Computed values

crystal, case, functional, remark, "effective electron correlation energy, U_eff, of the defect in charge state +1 [eV]"
vacancy on the Si site near the SiO2-on-4H-SiC(1-100) interface, "1.1 Å from interface 2 inside the 4H-SiC, coordinated by 3 C and 1 O", r2SCAN, one site in one model; the defect moves or rebonds away from this site; the same calculation in HSE06 missed its lab check, 0.49